Simulation summary

At the PBEsol level, BiFeB2O6 (R-3) (on the lattice of YFeB2O6) (remark: without LO-TO splitting) shows a highest phonon wavenumber at q = 0 (without LO–TO splitting) of 1257 cm⁻¹.
At the HSE06 level, RuPdGe2 (P4/mmm) shows a V/N of 14.4 Å^3/atom.
At the r2SCAN level, tetragonal La₂CuAl₇ (P4mm) shows a room-temperature resistivity of 34.6 μΩ·cm.
According to PBEsol, trigonal Li₂CaSe₂ (P3̄m1) has a Debye temperature Θ_D from the average sound velocity of 354.5 K.
At the r2SCAN level, monoclinic ordered ScZr₀.₇₅Ti₀.₂₅In (C2/m) shows an average distance from Zr to its 14 nearest neighbors of 3.257 Å and an average distance from Ti to its 14 nearest neighbors of 3.233 Å.
At the LDA level, hexagonal Fe₆BSiGe (P6̄) shows a DOS within ~0.4 eV of E_F of 0.829 states/eV per atom, a spin polarization ratio near the Fermi energy of -41.87 % and a highest spin magnetic moment among all atomic sites of 2.126 μ_B.
At the HSEsol level, NiAu (P4/nmm) (at 8 GPa) (remark: doubtful: the cells may be in different spin or electronic states, so their differences needn't come from the stated change) shows a V/N of 13.5 Å^3/atom.
At the PET-MAD-S 1.6 (machine-learned potential) level, trigonal ordered In₀.₅Ga₁.₅NAs (P3m1) shows a V/N of 17.6 Å^3/atom.
According to AM05, Co2AlSi (Immm) has a DOS within ~0.4 eV of E_F of 0.530 states/eV per atom, a spin polarization ratio near the Fermi energy of 8.05 % and a highest spin magnetic moment among all atomic sites of 0.552 μ_B.
According to HSE06, tetragonal Fe₆ZnSi (P4/mmm) has a V/N of 12.4 Å^3/atom.
According to LAK, tetragonal FeSi₂ (iron disilicide) (P4/mmm) (-2% [001] uniaxial strain) has a DOS within ~0.2 eV of E_F of 0.368 states/eV per atom, a mean Fermi velocity ⟨v_F⟩ of 2.628 10⁵ m/s, a ΔE vs. the undeformed cell of 7.276 meV per atom and a stress along the uniaxial loading direction (positive for tension) of -9.496 GPa.
At the HISS level, tetragonal Nb₃Ru₄Al (I4/mmm) shows a V/N of 14.8 Å^3/atom.